| compound | space group | system | method | result |
|---|---|---|---|---|
| zirconium copper silicide (ZrCuSi2) | P4/nmm, tetragonal | -3% biaxial strain in (001), no Poisson relaxation | AM05 | density of states within about 0.2 eV of the Fermi level 0.391 states/eV per atom; energy relative to the unstrained cell 31.73 meV/atom; mean in-plane stress, positive in tension -12.20 GPa |
| LuPdIn intermetallic | P-62m, hexagonal | (0001) biaxial strain, ε = +1% | r²SCAN+SOC | density of states within about 0.2 eV of the Fermi level 0.590 states/eV per atom |